DFT results

## bare Mo(110) surface, Mo(CO)6 adsorbed on a full inhibitor layer of 1,2,4-triazole (bound by triazole → C2H3N3*; 2.6 per nm²), less one molecule per cell,, A = 1.54 nm² per cell
r2SCAN+rVV10 results
remark: the adsorbed molecule has taken so much charge that it has all but reacted
shortest distance from the molecule's C to the surface's Mo: 2.04 Å
h(Mo) of the precursor above the uppermost heavy atom of the unperturbed layer: 0.4 Å
total Bader charge of the adsorbed molecule: -3.37 e